Calculated properties

| Formula | Case | Method | Remark | Result |
|---|---|---|---|---|
| a-Ga-Zn-O (cation ratio Ga:Zn = 5:1) | O atom (bonded to 3 Ga; 2.52 Å from the defect) at an O vacancy (charge +2; the missing O was bonded to 3 Ga; nearest metals Ga at 2.0 Å, Ga at 2.1 Å, Ga at 2.7 Å, Ga at 2.9 Å and Ga at 3.3 Å) | LAK on r2SCAN geometries | such values missed their lab check; a learned potential made the glass; includes a lasting rearrangement of the glass | ¹⁷O quadrupolar coupling constant C_Q 4.94 MHz |
| amorphous In-Ga-Zn oxide (In:Ga:Zn = 4:1:1) | O atom (bonded to 2 In and 1 Ga at 1.85 to 2.16 Å), defect-free, quenched sample 6 | r2SCAN with semicore states | such values missed their lab check; a learned potential made the glass | ¹⁷O quadrupolar coupling constant C_Q 4.95 MHz |
| amorphous In-Zn oxide (In:Zn = 2:1) | O atom (bonded to 3 In and 1 Zn; to 2 In and 1 Zn without the defect; 3.07 Å from the defect) at an O vacancy (charge 0; the missing O was bonded to 3 In; nearest metals In at 1.9 Å, In at 2.0 Å, In at 2.5 Å, Zn at 3.0 Å and Zn at 3.1 Å) | HSE06 on r2SCAN geometries | such values missed their lab check; a learned potential made the glass | ¹⁷O quadrupolar coupling constant C_Q 3.25 MHz |
| a-In-Ga-O (cation ratio In:Ga = 3:1) | O atom (bonded to 3 In; 2.74 Å from the defect) at an O vacancy holding one H (charge +1; as H on metal; the missing O was bonded to 3 In; nearest metals In at 2.2 Å, In at 2.5 Å, In at 2.6 Å, In at 2.8 Å and Ga at 3.0 Å) | r²SCAN | such values missed their lab check; a learned potential made the glass | ¹⁷O quadrupolar coupling constant C_Q 5.56 MHz; EFG asymmetry parameter η 0.27 |
| amorphous InGaZnO_x (In/Ga/Zn molar ratio 2/1/3) | O atom (bonded to 4 Zn; 3.04 Å from the defect) at an O vacancy holding one H (charge +1; as H on metal; the missing O was bonded to 2 In and 2 Zn; nearest metals Zn at 2.0 Å, In at 2.3 Å, In at 2.3 Å, Zn at 3.0 Å and Zn at 3.1 Å) | HSE06 on r2SCAN geometries | such values missed their lab check; a learned potential made the glass | ¹⁷O quadrupolar coupling constant C_Q -2.94 MHz |
| amorphous InGaZnO_x (In/Ga/Zn molar ratio 1/4/1) | O atom (bonded to 2 Ga and 2 Zn; 3.01 Å from the defect) at an O vacancy holding one H (charge +1; as H on metal; the missing O was bonded to 1 In, 1 Ga and 2 Zn; nearest metals Zn at 1.9 Å, Zn at 1.9 Å, In at 2.2 Å, Ga at 2.5 Å and Ga at 3.6 Å) | HSE06 on r2SCAN geometries | such values missed their lab check; a learned potential made the glass | ¹⁷O quadrupolar coupling constant C_Q -2.57 MHz |
| amorphous InGaZnO_x (In/Ga/Zn molar ratio 1/3/6) | O atom (bonded to 2 Ga and 1 Zn; 2.90 Å from the defect) at an O vacancy holding two H (charge +2; as one H on metal and a hydroxyl; the missing O was bonded to 2 Ga and 1 Zn; nearest metals Ga at 1.8 Å, Ga at 1.9 Å, Zn at 2.6 Å, Zn at 3.2 Å and Ga at 3.4 Å) | LAK on r2SCAN geometries | such values missed their lab check; a learned potential made the glass | ¹⁷O quadrupolar coupling constant C_Q 4.58 MHz |
| amorphous InGaZnO_x (In/Ga/Zn molar ratio 3/1/1) | O atom (bonded to 4 In; 2.65 Å from the defect) at an O vacancy holding one H (charge -1; as H on metal; the missing O was bonded to 2 In and 2 Zn; nearest metals Zn at 1.7 Å, In at 1.9 Å, Zn at 2.2 Å, In at 2.4 Å and Zn at 3.3 Å) | HSE06 on r2SCAN geometries | such values missed their lab check; a learned potential made the glass; it may ionize in a larger cell; metals trap two of the electrons, and in HSE06 such forms are almost never as stable as charge +1 | ¹⁷O quadrupolar coupling constant C_Q 3.87 MHz |
| amorphous In2O3 (a-In2O3) | O atom (bonded to 3 In at 2.03 to 2.18 Å), defect-free, quenched sample 5 | LAK on r2SCAN geometries | such values missed their lab check; a learned potential made the glass | ¹⁷O quadrupolar coupling constant C_Q 4.12 MHz |
| amorphous InGaZnO4 (cooled at 3 K/ps) | O atom (bonded to 3 In and 1 Ga; 3.27 Å from the defect) at an O vacancy with one H 2.3 Å away (charge -1; as H on metal; the missing O was bonded to 2 In and 1 Ga; the metals nearest to the vacant site are Ga at 1.4 Å, In at 1.8 Å, In at 2.2 Å, Ga at 3.3 Å and Zn at 3.5 Å) | LAK on r2SCAN geometries | such values missed their lab check; a learned potential made the glass; metals trap two of the electrons, and in HSE06 such forms are almost never as stable as charge +1 | ¹⁷O quadrupolar coupling constant C_Q 3.58 MHz |
| amorphous In-Ga oxide (In:Ga = 1:5) | O atom (bonded to 3 Ga; 3.18 Å from the defect) at interstitial H (charge -1; as H on metal; nearest metals Ga at 1.5 Å, In at 2.5 Å, Ga at 2.8 Å, Ga at 2.9 Å and Ga at 3.2 Å) | HSE06 on r2SCAN geometries | such values missed their lab check; a learned potential made the glass; usually not the lowest form at this charge | ¹⁷O quadrupolar coupling constant C_Q 5.50 MHz |
| amorphous In-Zn oxide (In:Zn = 1:5) | O atom (bonded to 4 Zn; 3.93 Å from the defect) at interstitial H (charge +1; as a hydroxyl; nearest metals Zn at 2.4 Å, Zn at 2.4 Å, Zn at 2.6 Å, Zn at 2.6 Å and In at 2.7 Å) | r²SCAN | such values missed their lab check; a learned potential made the glass | ¹⁷O quadrupolar coupling constant C_Q 2.80 MHz; EFG asymmetry parameter η 0.49 |
| a-Ga-Zn-O (cation ratio Ga:Zn = 1:2) | O atom (neighbours Ga at 1.83 Å (which has 5 O), Zn at 1.92 Å (4 O), Zn at 1.93 Å (3 O); 2.93 Å from the defect) at an O vacancy (charge 0; the missing O was bonded to 1 Ga and 3 Zn; nearest metals Zn at 1.4 Å, Zn at 1.8 Å, Zn at 1.8 Å, Ga at 3.2 Å and Zn at 3.2 Å) | HSE06 on r2SCAN geometries | such values missed their lab check; a learned potential made the glass; includes a lasting rearrangement of the glass | ¹⁷O quadrupolar coupling constant C_Q 3.71 MHz; EFG asymmetry parameter η 0.25 |
| a-Ga-Zn-O (cation ratio Ga:Zn = 1:5) | O atom (bonded to 4 Zn at 1.87 to 2.08 Å), defect-free, quenched sample 4 | LAK on r2SCAN geometries | such values missed their lab check; a learned potential made the glass; the sign means little, as η is near 1 | ¹⁷O quadrupolar coupling constant C_Q -2.07 MHz |
| a-In-Ga-O (cation ratio In:Ga = 2:1) | O atom (bonded to 4 In at 2.14 to 2.29 Å), defect-free, quenched sample 6 | r2SCAN with semicore states | such values missed their lab check; a learned potential made the glass | ¹⁷O quadrupolar coupling constant C_Q -3.09 MHz |
| a-Ga-Zn-O (cation ratio Ga:Zn = 2:1) | O atom (bonded to 2 Ga and 1 Zn; to 3 Ga and 1 Zn without the defect; 1.94 Å from the defect) at an O vacancy (charge +2; the missing O was bonded to 2 Ga and 1 Zn; nearest metals Zn at 1.7 Å, Ga at 2.2 Å, Ga at 2.6 Å, Ga at 3.1 Å and Zn at 3.1 Å) | r²SCAN | such values missed their lab check; a learned potential made the glass; includes a lasting rearrangement of the glass | ¹⁷O quadrupolar coupling constant C_Q 4.51 MHz; EFG asymmetry parameter η 0.72 |